DFT results

1. NaMo3Re3Te6Se2 in R3, carriers: holes, per-atom: 0.1: PBEsol superconducting transition temperature at a doping of 0.1 holes per atom 18.8 K, superconducting transition temperature from anisotropic theory with 0.1 holes per atom 19.2 K, λ_ep (hole-doped, 0.1 h⁺/atom) 1.65, logarithmic average phonon frequency ω_log at 0.1 holes per atom 11.2 meV
2. CdMgP4 in F222, carriers: holes, per-atom: 0.1: PBEsol superconducting transition temperature at a doping of 0.1 holes per atom 13.1 K, superconducting transition temperature from anisotropic theory with 0.1 holes per atom 15.1 K, λ_ep (hole-doped, 0.1 h⁺/atom) 1.15, logarithmic average phonon frequency ω_log at 0.1 holes per atom 13.0 meV
3. AgLiS4SiSr in I-4, carriers: holes, per-atom: 0.1: PBEsol superconducting transition temperature at a doping of 0.1 holes per atom 2.9 K, superconducting transition temperature from anisotropic theory with 0.1 holes per atom 3.5 K, λ_ep (hole-doped, 0.1 h⁺/atom) 0.65, logarithmic average phonon frequency ω_log at 0.1 holes per atom 10.0 meV